First-principles data

compound, method, remark, nearest-neighbour distance to W at the saddle point for the most facile hop [Å], "height h at the TS of the most favorable hop, above the top atom of the clean surface [Å]", "q_Bader(TS), lowest-barrier hop [e]", absolute Hirshfeld spin moment of the adatom at the saddle point of the easiest hop [μB]
Ru monomer on W(110) with a quarter of the first-layer atoms replaced by Bi, r2SCAN+rVV10, probably depends on the cell's size; the added element's arrangement is assumed, 2.21, 0.72, -0.41, 0.00